Simulation summary

- transition state for the gas-phase protolysis reaction TiCl<sub>4</sub> + CH<sub>3</sub>OH → Ti(CH<sub>3</sub>O)Cl<sub>3</sub> + HCl, S = 0 pathway: ωB97X-D3(BJ) length of the developing hydrogen–chlorine bond 1.48 Å, H–Cl Mayer bond order (forming bond) 0.60
- the transition state of the gas-phase addition MoOCl4 + HCl → Mo(OH)Cl5, singlet path: ωB97X-D3(BJ) length of the H-Cl bond being cleaved 1.59 Å, order of the breaking hydrogen-chlorine bond from Mayer analysis 0.46, length of the developing molybdenum–chlorine bond 2.61 Å, Mo–Cl Mayer bond order (forming bond) 0.68, length of the developing hydrogen–oxygen bond 1.18 Å, H–O Mayer bond order (forming bond) 0.47
- the reactant complex of the gas-phase protolysis MoCl5 + CH3CH(CH3)OH → Mo(CH3CH(CH3)O)Cl4 + HCl, doublet: ωB97X-D3(BJ) H–Cl distance (bond formed in the reaction) 2.52 Å, Mayer bond order of the new H–Cl bond made by the reaction 0.00
- transition state of the gas-phase protolysis MoOCl4 + (CH3)2NNH2 → MoO(CH3N(CH3)NH)Cl3 + HCl, S = 0 pathway: ωB97X-D3(BJ) length of the developing hydrogen–chlorine bond 1.52 Å, H–Cl Mayer bond order (forming bond) 0.58
- transition state of the gas-phase reaction HCl + Si(OSiH3)3 → H + SiCl(OSiH3)3, doublet path; second reactant: a molecular model of an E′ centre, which is a threefold Si with an unpaired electron; surface modeled: silica: ωB97X-D3(BJ) length of the H-Cl bond being cleaved 1.44 Å, order of the breaking hydrogen-chlorine bond from Mayer analysis 0.62, length of the developing silicon–chlorine bond 2.44 Å, Si–Cl Mayer bond order (forming bond) 0.58
- vapor-phase abstraction reaction of GeCl<sub>2</sub> with hydrogen atoms producing GeCl and HCl: ωB97X-D3(BJ) length of the new hydrogen–chlorine bond in the second reaction product 1.28 Å, BO_Mayer(H–Cl) of the new bond in product 2 0.99
- the transition state of the gas-phase protolysis SnCl2 + HCOOH → Sn(HCOO)Cl + HCl, singlet path: ωB97X-D3(BJ) length of the developing hydrogen–chlorine bond 1.32 Å, H–Cl Mayer bond order (forming bond) 0.88
- TS for the gas-phase reaction of HCl with SiH(NH<sub>2</sub>)<sub>3</sub> to give H<sub>2</sub> and SiCl(NH<sub>2</sub>)<sub>3</sub>, singlet path; second reactant: a molecular model of a hydride on nitride; surface modeled: silicon nitride: ωB97X-D3(BJ) length of the H-Cl bond being cleaved 1.77 Å, order of the breaking hydrogen-chlorine bond from Mayer analysis 0.26, length of the Si-H bond being cleaved 1.72 Å, order of the breaking silicon-hydrogen bond from Mayer analysis 0.37, d(H–H) of the forming bond 0.88 Å, Mayer bond index of the incipient H–H bond 0.53
- pre-reaction complex of the gas-phase protolysis TiCl<sub>4</sub> + N<sub>2</sub>H<sub>4</sub> → Ti(NH<sub>2</sub>NH)Cl<sub>3</sub> + HCl, calculated as a singlet: ωB97X-D3(BJ) H–Cl distance (bond formed in the reaction) 2.69 Å, Mayer bond order of the new H–Cl bond made by the reaction 0.00
- intermediate in the Pt(SiHCl2)Cl(CO)2 + HCl channel of the gas-phase PtCl2(CO)2 + SiH2Cl2 reaction, 2S+1 = 1, sole reacting bonds present: Pt–Cl (reactant side), Pt–Si (product side): ωB97X-D3(BJ) H–Cl distance (bond formed in the reaction) 2.71 Å, Mayer bond order of the new H–Cl bond made by the reaction 0.03
- the transition state of the gas-phase reaction WCl5 + B(OH)(OSiH3)2 → W(OB(OSiH3)2)Cl4 + HCl, doublet path; second reactant: a molecular model of boron's hydroxyl; surface modeled: silica: ωB97X-D3(BJ) length of the developing hydrogen–chlorine bond 1.47 Å, H–Cl Mayer bond order (forming bond) 0.63
- transition state for the gas-phase protolysis reaction SiH<sub>2</sub>Cl<sub>2</sub> + (CH<sub>3</sub>)<sub>3</sub>CNH<sub>2</sub> → SiH<sub>2</sub>ClNHC(CH<sub>3</sub>)<sub>3</sub> + HCl, S = 0 pathway: ωB97X-D3(BJ) length of the developing hydrogen–chlorine bond 1.63 Å, H–Cl Mayer bond order (forming bond) 0.53